* Al8Mo3 in C2/m, interstitial Mo, cell with β = 101°: PBEsol + transition-state theory with r²SCAN vibrations (remark: the same calculation in r2SCAN missed its lab check on diffusion in compounds; its lowest form is Mo on Al's site plus Al interstitial; a lower path may exist; the path runs obliquely to this direction) log10 D$_d$ ∥ c (defect diffusivity in cm²/s, T = 300 °C) -11.5